r2SCAN on HSE06 geometries predicts that the point defect P_O in cubic In₂O₃ (charge +2, spin 1/2, about C1 symmetry, nucleus: In with 5 O at 2.11 to 2.23 Å and 1 P at 2.74 Å, 2.74 Å from the atom with the most spin) (remark: this charge is never the stable one; the isotropic part lacks core polarization) has an isotropic hyperfine coupling constant a_iso for ¹¹⁵In of -21.6 MHz and a ¹¹⁵In anisotropic HF coupling A_aniso (A∥ = A_iso + 2A_aniso) of 20.0 MHz.